{"formula": "Si–O bond cleavage in Si(OH)2F-OSiH3 (a cluster model of SiO2) by HF2⁻ in aqueous solution", "case": "no additional explicit waters, 1 M etchant, associative pathway", "xc": "PBE0-D3(BJ)/SMD//B3LYP-D4", "remark": "this method missed its lab check; with so few waters the barrier may be far off", "Gibbs free energy barrier at 25 °C (largest rise from the reactants or any preceding minimum) [kJ/mol]": 41.0, "log₁₀(k_TST/s⁻¹) per bond (25 °C, [etchant] = 1 M)": 5.6}
{"formula": "cleavage of the Ti-O bond in Ti(OSiH3)2(OH)-OSiH3 (a model cluster for Ti silicate) by aqueous H3PO4", "case": "3 additional explicit water molecules, 1 M etchant, pathway in which the metal first binds the incoming group", "xc": "ωB97M-V/SMD//B3LYP-D4", "remark": "this method missed its lab check; rough, as its top isn't a saddle; the metal has fewer neighbors than in many solids, so may react far more easily than its film; the metal may hold too few waters; ωB97M-V's barriers on metals are below measured ones; forms with a further bridge, which can be much lower, were left out", "Gibbs free energy barrier at 25 °C (largest rise from the reactants or any preceding minimum) [kJ/mol]": 53.0, "log₁₀(k_TST/s⁻¹) per bond (25 °C, [etchant] = 1 M)": 3.5}
{"formula": "cleavage of the In-O bond in In(OH)2(H2O)-OSi(OH)3 (a model cluster for In silicate) by aqueous HF", "case": "3 additional explicit water molecules, 1 M etchant, pathway in which the metal first binds the incoming group", "xc": "PBE0-D3(BJ)/SMD//B3LYP-D4", "remark": "this method missed its lab check; the metal has fewer neighbors than in many solids, so may react far more easily than its film; the metal may hold too few waters; ωB97M-V's barriers on metals are below measured ones; forms with a further bridge, which can be much lower, were left out", "Gibbs free energy barrier at 25 °C (largest rise from the reactants or any preceding minimum) [kJ/mol]": 35.6, "log₁₀(k_TST/s⁻¹) per bond (25 °C, [etchant] = 1 M)": 6.6}
{"formula": "attack of H2O2 on the Si-N bond of the silicon nitride model cluster Si(NHSiH3)2(OH)-NHSiH3 in aqueous solution, cleaving it with the O-O bond of H2O2 preserved", "case": "associative alternative to the lowest reaction path identified, at 1 M etchant with 3 more explicit waters", "xc": "ωB97M-V/SMD//B3LYP-D4", "remark": "this method missed its lab check; ωB97M-V's Si-N barriers are far below those from measured etch rates", "Gibbs free energy barrier at 25 °C (largest rise from the reactants or any preceding minimum) [kJ/mol]": 98.7}
{"formula": "Ge–Ge bond rupture on HF2⁻ attack in aqueous medium (germanium represented by the cluster Ge(GeH3)(OH)2–GeH3)", "case": "associative alternative to the lowest reaction path identified, at 1 M etchant with 3 more explicit waters", "xc": "LC-ωPBE-D3(BJ)/SMD//B3LYP-D4", "remark": "this method missed its lab check; ωB97M-V's barriers for Ge and SiGe are far above those from measured etch rates", "Gibbs free energy barrier at 25 °C (largest rise from the reactants or any preceding minimum) [kJ/mol]": 136.4}
{"formula": "Y-O bond breaking by HF(aq) plus H3O⁺(aq) in Y2O3 modeled as an Y(OH)2(H2O)-OY(OH)2(H2O) cluster", "case": "pathway with the new ligand coordinating to the metal first, 3 additional explicit waters, preformed etchant complex at 1 mol/L", "xc": "PBE0-D3(BJ)/SMD//B3LYP-D4", "remark": "this method missed its lab check; the metal has fewer neighbors than in many solids, so may react far more easily than its film; the metal may hold too few waters; ωB97M-V's barriers on metals are below measured ones; forms with a further bridge, which can be much lower, were left out", "Gibbs free energy barrier at 25 °C (largest rise from the reactants or any preceding minimum) [kJ/mol]": 42.5, "log10 of the per-bond transition state theory rate in s⁻¹ at 25 °C with 1 M preformed etchant complex": 5.3}
{"formula": "reaction of H3O⁺(aq) with the SiGe model cluster Si(OH)3-GeH3 that hydrolyzes the Si–Ge bond", "case": "3 added explicit waters, c(etchant) = 1 mol/L, along the associative path", "xc": "r²SCAN-D4/SMD//B3LYP-D4", "remark": "this method missed its lab check; probably too high, as the hydronium must stay beside the bond; ωB97M-V's barriers for Ge and SiGe are far above those from measured etch rates", "Gibbs free energy barrier at 25 °C (largest rise from the reactants or any preceding minimum) [kJ/mol]": 117.4, "log₁₀(k_TST/s⁻¹) per bond (25 °C, [etchant] = 1 M)": -7.8}
{"formula": "aqueous cleavage of the Si-N bond of SiCl(OH)2-NHSiH3 (a cluster model of nitride with leftover Cl) by OH⁻ with N(CH3)4⁺", "case": "3 extra explicit H2O, [preassociated etchant] = 1 M, associative mechanism", "xc": "r²SCAN-D4/SMD//B3LYP-D4", "remark": "this method missed its lab check; ωB97M-V's Si-N barriers are far below those from measured etch rates", "Gibbs free energy barrier at 25 °C (largest rise from the reactants or any preceding minimum) [kJ/mol]": 63.8, "log10 of the per-bond transition state theory rate in s⁻¹ at 25 °C with 1 M preformed etchant complex": 1.6}